We ran r2SCAN meta-GGA on monoclinic La3Al4Ge2 (space group C2/m) and found that its formation energy per atom is -0.71 eV atom⁻¹. We ran r²SCAN+rVV10 on monoclinic Na3InS3 (space group C2/c) and found that its formation energy per atom is -1.18 eV atom⁻¹. We ran r2SCAN meta-GGA on CrGa12Al6 (space group P-1) and found that its formation energy per atom is 0.08 eV atom⁻¹. We ran r2SCAN meta-GGA on tetragonal Hf2Ni9Sn (space group P4/mmm) and found that its formation energy per atom is -0.37 eV atom⁻¹.